DFT results

PET-OMat-S+D3(BJ) (machine-learned potential) predicts that hexagonal CsMgCl3 has a cell volume per atom of 28 Å3/atom. PET-MAD-S 1.6+D3(BJ) (machine-learned potential) gives In2SeS (space group P-6m2) a cell volume per atom of 28 Å3/atom.